DFT results

[PBEsol on r²SCAN+rVV10 geometries] short-circuited VN(111)/HfO2(111)/VN(111) capacitor with a ferroelectric Pca2_1 film and V-terminated electrodes, thickness: 6 cation planes, electrodes: VN (B1) strained to the film, model: abrupt single-domain, P reference: cubic fluorite (remark: the same calculation in r2SCAN+rVV10 missed its lab check; the electrode is strained by up to 7.3%; an electrode reconstructed; includes any change in the interface's bonding): Φn(P away from electrode) − Φn(P toward electrode) = -0.15 eV